Computed values

Formula, Symmetry, System, Method, Remark, Result
bare Ir(111), -, "band of the antisymmetric deformation of CH3 bonded to Si (6 modes per cell) at the reacting site before the step Cl* + SiMe3* → SiMe3Cl (earlier: SiMe3Cl dissociates at its bond to Cl), 1.0 nm² cell", rev-vdW-DF2, not checked against measurements, IR band intensity per simulation cell (electric field along the surface normal) 2.2 km/mol
monoclinic HfO2, "P2_1/c, no. 14", "Hf-site Ba next to an interstitial H atom (Ba_Hf–H_i), charge 0, spin 1/2, about C1 symmetry, nucleus: Hf with 8 O at 2.04 to 2.88 Å, 2.15 Å from the atom with the most spin", r2SCAN on HSE06 geometries, this charge is never the stable one, atomic spin population (Voronoi partitioning) -0.007 electrons
amorphous gallium zinc oxide with an atomic Ga:Zn ratio of 5:1, -, "O atom (bonded to 1 Ga and 2 Zn; 3.42 Å from the defect) at interstitial H (charge -1; as a hydroxyl; nearest metals Ga at 2.5 Å, Ga at 2.8 Å, Ga at 2.8 Å, Ga at 2.8 Å and Zn at 3.2 Å)", r²SCAN, "not checked against measurements; a learned potential made the glass; metals trap two of the electrons; without the cell's charged background, about 0.2 eV higher per unit of positive charge; with the core hole its sign may differ", "initial-state oxygen 1s core-electron binding energy minus its mean value in the film without defects -0.24 eV; O 1s binding energy shift in the initial-state approximation, relative to the same atom without the defect -0.01 eV"
α-cristobalite SiO2(101) surface with 4.9 single silanol groups per nm², -, "band of the Si-O stretch of OH bonded to Si (mixed with the bend of OH bonded to Si; motion of the slab's own bonds; 10 modes per cell) at the reacting site before the step O-H* + RuCpEt(CO)2 → O-Ru(C5H5)(CO)2* + C2H6, slab model with a cell area of 1.6 nm²", r2SCAN+rVV10, -, bond length averaged over the stretching bonds 1.630 Å; longitudinal interatomic force constant (Cartesian IFC) of the bond 26.3 eV/Å²; weight of the assigned motion in the band 56 %
amorphous-phase Ga2O3, -, "O atom (bonded to 3 Ga; 2.75 Å from the defect) at an O vacancy (charge +2; the missing O was bonded to 3 Ga; nearest metals Ga at 1.8 Å, Ga at 2.1 Å, Ga at 2.4 Å, Ga at 2.8 Å and Ga at 3.3 Å)", r²SCAN, "not checked against measurements; a learned potential made the glass; the structure isn't a minimum in HSE06; includes a lasting rearrangement of the glass; without the cell's charged background, about 0.2 eV higher per unit of positive charge; with the core hole its sign may differ", "initial-state oxygen 1s core-electron binding energy minus its mean value in the film without defects 0.37 eV; O 1s binding energy shift in the initial-state approximation, relative to the same atom without the defect 0.45 eV"
zircon (ZrSiO4), -, interstitial Al atom (Al_i), DD-RSH-CAM, a lower state may be missing; this method missed its lab check, (3+/+) CTL above the VBM 5.91 eV; (3+/+) CTL below the CBM 2.09 eV; (+/0) CTL above the VBM 6.42 eV; donor ionization energy (+/0) 1.58 eV
vitreous Na2Si2O5, -, "one He atom, at one cell's bottleneck, in a ring of 3 Na, 2 Si and 5 O atoms, centred 1.96 Å from the nearest atom of the undisturbed glass, closest contact He to Na 2.12 Å", transition-state theory on r2SCAN+rVV10, not checked against measurements; a learned potential made the glass; uncertain by an order of magnitude or more; a real film may be far more permeable, decimal logarithm of the permeability P (mol m⁻¹ s⁻¹ Pa⁻¹) of that simulation cell in the dilute-gas limit at 25 °C -20.3; decimal logarithm of the permeability P (mol m⁻¹ s⁻¹ Pa⁻¹) of that simulation cell in the dilute-gas limit at 200 °C -17.6; decimal logarithm of the permeability P (mol m⁻¹ s⁻¹ Pa⁻¹) of that simulation cell in the dilute-gas limit at 400 °C -16.2
HCO on Mo(110) with 2.9 preadsorbed (CH3)3CN per nm², -, periodic surface cell of 1.75 square nanometres, optB88-vdW//rev-vdW-DF2, the same calculation in rev-vdW-DF2 missed its lab check on clean surfaces, "formation energy taking CH4(g), H2O(g) and H2(g) as reference states 0.49 eV"
interstitial F in amorphous In-Ga-Zn-O with an In:Ga:Zn atomic ratio of 1:1:2, -, "at a site where it rests at charge -1 as a fluoride ion, with F bonded to In at 2.14 Å, In at 2.22 Å, In at 2.36 Å, Zn at 2.42 Å, Fermi level at the conduction band minimum, against ½F2", HSE06 (relaxed in HSE06), a learned potential made the glass; not checked against measurements; one site in one model, energy required to form the defect in charge state -1 -2.67 eV
interstitial H near the SiO2/Al0.25Ga0.75N interfaces on both polar faces, -, "2.4 Å into the amorphous SiO2 from interface 1, the metal face, (0001), of Al0.25Ga0.75N against SiO2, bonded to 1 O at charge +1, bonded to 1 Al + 1 Si at charge -1", TASK, one site in one model; its depth differs with its charge; the same calculation in HSE06 missed its lab check, "E(+1/-1) − E_V, with E_V of Al0.25Ga0.75N 2.10 eV"
(110)-oriented SrTiO3/CaTiO3 perovskite superlattice, -, "1 and 3 cation planes in turn, stress-free, space group Pcc2, pseudocubic axes a ≤ b", PBEsol on r2SCAN+rVV10 geometries, this method missed its lab check, high-frequency dielectric constant along a 6.09; ion-clamped dielectric constant along b 6.09; ε_∞ (E ∥ c) 5.70
"GaN(0001), with OH on three in four of the top Ga atoms and H2O on the rest, after replacing 2.9 OH per nm² by Br", -, "reaction OH(surface) + HBr(g) → Br(surface) + H2O(g), 1.05 nm² cell", rev-vdW-DF2//r2SCAN+rVV10, "not checked against measurements; a rebuilt layer, which a real surface needn't reach; the polar slab has an unscreened field; the starting surface has a lower form", mean ΔE_rxn from 1.0 nm⁻² up to this coverage -0.59 eV
amorphous gallium zinc oxide with an atomic Ga:Zn ratio of 1:2, -, "O atom (bonded to 1 Ga and 2 Zn; 2.88 Å from the defect) at an O vacancy (charge 0; the missing O was bonded to 1 Ga and 3 Zn; nearest metals Zn at 1.4 Å, Ga at 1.7 Å, Zn at 2.5 Å, Zn at 2.7 Å and Zn at 2.8 Å)", r²SCAN, not checked against measurements; a learned potential made the glass; with the core hole its sign may differ, "initial-state oxygen 1s core-electron binding energy minus its mean value in the film without defects 0.01 eV; O 1s binding energy shift in the initial-state approximation, relative to the same atom without the defect 0.42 eV"
monolayer AlGaSe2Te in the α-In2Se3 structure (bottom to top: Se-Al-Te-Ga-Se), -, "relative to the fourfold-metal-below polar form and on its lattice, a polar AbBaC stacking", r2SCAN+rVV10, "not checked against measurements; rough, as the gap is nearly or fully closed; the gap closes away from the polar form, so it's sensitive to the k-mesh; the polar form is unstable", ΔE_tot w.r.t. the polar polymorph -19.03 meV per 5-atom cell
transition state for conversion of Ta(CH3)3Cl2 and HCl into Ta(CH3)2Cl3 and CH4 by homogeneous vapor-phase protonolysis, -, on the S = 0 spin surface, ωB97X-D3(BJ), -, imaginary frequency magnitude 560 cm-1; Hirshfeld partial charge summed over the first reactant's atoms 0.05 e
monolayer ZrS2 on a polar monolayer of α-In2Se3-type In2Te3, -, "2×2 on √3×√3 cells, rotated by 30°, the polar layer strained to fit, the polar layer's dipole away from ZrS2, which lies on its sixfold side", r2SCAN+rVV10, not checked against measurements, interlayer binding energy per unit area 13.56 meV Å⁻²; distance from the top atomic plane of the lower layer to the bottom atomic plane of the upper layer 3.440 Å; electrostatic potential difference (top vacuum minus bottom vacuum) -1.175 V; charge transfer in electrons from the polar layer to ZrS2 4.32 ×10¹² cm⁻²
monoclinic ZrO2, "P2_1/c, no. 14", "O-site C next to Zr-site Y (C_O–Y_Zr), charge state +2, 3-fold coordinated O site, C1 symmetry", RPBE at r2SCAN's lattice, -, average distance between the defect C atom and 2 neighboring O atoms 1.396 Å
diamond-cubic Ge, Fd-3m, "As on Ge's site next to Bi on Ge's site, at the measured lattice, charge 0, atom: As with 3 Ge at 2.44 Å, part of the defect", HSE06 ΔSCF on r2SCAN geometries, such values missed their lab check; one k-point can split like atoms by about 0.3 eV, As 3d binding energy minus that of arsenic substituting for germanium in charge state +1 -1.19 eV
4H-SiC, -, "C-site Cl next to Si-site Sc (Cl_C–Sc_Si), 4H polytype, charge +1, spin 1/2, on the quasi-cubic site of C and the quasi-cubic site of Si, about Cs symmetry, nucleus: Si with 3 C at 1.83 to 1.84 Å, 1 Cl at 2.53 Å and 2 Si at 2.60 to 2.61 Å, with the most spin", HSE06, -, atomic spin population (Voronoi partitioning) 0.358 electrons; site-projected net spin of s character (PAW sphere) 0.017 electrons; integrated p spin density inside the atomic PAW sphere 0.155 electrons; d contribution to the site's PAW-sphere spin magnetisation 0.011 electrons
amorphous In-Ga-Zn oxide (In:Ga:Zn = 2:1:2), -, "O atom (bonded to 2 In and 2 Zn; 2.22 Å from the defect) at an O vacancy (charge +2; the missing O was bonded to 3 In and 1 Zn; nearest metals Zn at 2.0 Å, In at 2.2 Å, In at 2.6 Å, Zn at 2.8 Å and In at 3.2 Å)", r²SCAN, such values missed their lab check; a learned potential made the glass, NQCC C_Q for ¹⁷O -2.34 MHz; EFG tensor asymmetry 0.63
zincblende AlAs, "F-43m, no. 216", "As-site C next to an interstitial H atom (C_As–H_i), charge -2, C2v symmetry, local vibrational mode: the 2nd highest of 14", HSE06 at r2SCAN's lattice, -, "harmonic vibrational frequency (64-site supercell, single k-point) 1200 cm-1"
adsorbate-free MgO(100), -, "ligand transfer O* + PF5 → O-PF4* + F*, which hands F to a top Mg atom (originally bonded to 5 O), in-plane supercell area: 1.41 nm2", r2SCAN+rVV10, not checked against measurements; a higher saddle may lie on the way; a lower path may exist; the saddle covers only part of the step; the saddle may be that of another motion, barrier height measured from the adsorbed state 2.54 eV; saddle-point energy relative to the separated reactants -0.36 eV
Au_Cu substitutional defect in amorphous Cu50Zr50, -, mean value over the sites sampled, r²SCAN, a learned potential made the glass, μ(Au) 0 μB; d_NN of Au 2.61 Å
amorphous indium gallium oxide with an atomic In:Ga ratio of 2:1, -, "O atom (bonded to 1 In and 2 Ga; 3.03 Å from the defect) at an O vacancy (charge +2; the missing O was bonded to 2 In and 1 Ga; nearest metals Ga at 2.0 Å, In at 2.3 Å, In at 2.6 Å, Ga at 2.9 Å and Ga at 3.7 Å)", r²SCAN, "not checked against measurements; a learned potential made the glass; without the cell's charged background, about 0.2 eV higher per unit of positive charge; with the core hole its sign may differ", "initial-state oxygen 1s core-electron binding energy minus its mean value in the film without defects 0.54 eV; O 1s binding energy shift in the initial-state approximation, relative to the same atom without the defect 0.13 eV"
amorphous indium zinc oxide with an atomic In:Zn ratio of 2:1, -, "O atom (bonded to 4 In; 3.66 Å from the defect) at an O vacancy (charge 0; the missing O was bonded to 3 In and 1 Zn; nearest metals In at 2.0 Å, In at 2.1 Å, In at 2.5 Å, Zn at 2.8 Å and In at 3.0 Å)", r²SCAN, such values missed their lab check; a learned potential made the glass; it may ionize in a larger cell, NQCC C_Q for ¹⁷O 1.68 MHz; EFG tensor asymmetry 0.82
interstitial H near the interface of SiO2 on Si0.75Ge0.25(110) strained to Si, -, "d = 0.3 Å from interface 1 into Si0.75Ge0.25, q = +1: 2 Si neighbours, q = -1: 1 Si neighbours", HISS, one site in one model; its rebonding leaves an atom further out short of a bond; the same calculation in HSE06 missed its lab check, defect effective U parameter centered on charge state 0 -0.61 eV
Si(100)-(2×1):F with one F on each dimer atom, -, "etch step (*Si)2(*SiF)CF + F(g) → (*Si)2CF2 + *SiF• (F• breaking the C-Si dimer bond, from the C side; C in place of the reacting Si atom), in-plane supercell area: 1.18 nm2", RPBE//r2SCAN+rVV10, not checked against measurements, "lowest reaction energy found among the sites, separated reactants to product -2.22 eV"
amorphous Si3N4 with 4.3 NH2 and 4.3 NH per nm², -, "reaction NH2* + H2S → SH* + NH3 (surface group's replacement), computational cell spanning 1.16 nm^2", RPBE//r2SCAN+rVV10, not checked against measurements; its edge-sharing tetrahedra may be unusually reactive; one patch of a glass that a learned potential made; the by-product is still bonded, reaction energy from isolated reactants to adsorbed products (before desorption) 0.83 eV
gaseous Hf(NMe2)3(NSi2H6), -, name: tris(dimethylamido)(disilylamido)hafnium, B2GP-PLYP-D3(BJ)//ωB97X-D3(BJ), not checked against measurements, vertical ionization potential 7.92 eV; IP_ad (cation rearranges during geometry optimization) 7.11 eV
Cu, "Fm-3m, no. 225", "under uniaxial tension along [211], all other stress components relaxed", r²SCAN, past the first instability in r2SCAN, dilatation at 10% applied strain in tension 3.9 %; dilatation at 12.5% applied strain in tension 4.8 %; dilatation at 15% applied strain in tension 5.8 %; dilatation at 17.5% applied strain in tension 6.6 %; dilatation at 20% applied strain in tension 7.4 %; dilatation at 22.5% applied strain in tension 8.2 %
amorphous Y2Si2O7, -, "one Ne atom, at one cell's bottleneck, in a ring of 2 Y, 3 Si and 5 O atoms, centred 1.22 Å from the nearest atom of the undisturbed glass, closest contact Ne to O 2.34 Å, at the transition state", r2SCAN+rVV10, a learned potential made the glass; bonds of the glass change, harmonic wavenumber ν̃ of the highest-frequency guest mode in a rigid glass matrix 340 cm-1; 2nd highest harmonic vibrational wavenumber of the guest in the rigid glass 290 cm-1
one Ca atom on free-standing monolayer 1H-MoTe2 with O in place of one Te of the upper face, -, at the transition state for passing through, r2SCAN+rVV10, -, deformation energy of the sheet 4.71 eV